Computed values

Al(CH3CH(CH2)CH3)(CH3CH(CH3)O) adsorbed on Al-terminated γ-TiAl(110) | rev-vdW-DF2 | net Bader charge of the adsorbate: -0.53 e | change in work function due to adsorption of one adsorbate per 1.37 nm²: -0.44 eV | top harmonic vibrational frequency of the adsorbed species: 3015 cm^-1
adsorbed Sc(CH3NCH2)(N(CH3)2)2 on Al3Sc(111) (Al/Sc termination) | rev-vdW-DF2 | net Bader charge of the adsorbate: -1.15 e | change in work function due to adsorption of one adsorbate per 2.03 nm²: -0.66 eV | top harmonic vibrational frequency of the adsorbed species: 2983 cm^-1
CH3CH2CH adsorbed on Si-terminated C49-TiSi2(021) (axes a < c < b) | rev-vdW-DF2 | net Bader charge of the adsorbate: -1.02 e | change in work function due to adsorption of one adsorbate per 1.36 nm²: -0.14 eV | top harmonic vibrational frequency of the adsorbed species: 3000 cm^-1
AsH3 adsorbed at the bare (100) facet of MgO, adsorbed as the whole molecule, 0.71 per square nanometre | r²SCAN+rVV10 | net Bader charge of the adsorbate: -0.03 e | shift in the local vacuum level above the surface upon adsorption: -0.07 eV
WO(N(CH3)2) adsorbed on W(110) | rev-vdW-DF2 | net Bader charge of the adsorbate: -0.84 e | change in work function due to adsorption of one adsorbate per 1.14 nm²: -0.68 eV | top harmonic vibrational frequency of the adsorbed species: 2992 cm^-1
AlMe2Cl adsorbed on bare rutile SnO2(110), adsorbed as the whole molecule, 0.78 per square nanometre | r²SCAN+rVV10 (remark: at best metastable, as a reacted form is lower in r2SCAN+rVV10) | net Bader charge of the adsorbate: 0.22 e | shift in the local vacuum level above the surface upon adsorption: -0.01 eV
aniline adsorbed on bare α-MoO3(010), adsorbed as the whole molecule, 0.77 per square nanometre | r²SCAN+rVV10 (remark: the gap nearly closes, so it's sensitive to the cell and method) | net Bader charge of the adsorbate: 0.54 e | shift in the local vacuum level above the surface upon adsorption: -1.20 eV | size of the Hirshfeld-partitioned spin moment on the adsorbed species: 0.52 Bohr magnetons
pyrrolidine adsorbed on α-cristobalite SiO2(101) with 4.9 single silanols per nm², adsorbed as the whole molecule, 0.61 per square nanometre | r²SCAN+rVV10 | net Bader charge of the adsorbate: 0.15 e | shift in the local vacuum level above the surface upon adsorption: -0.48 eV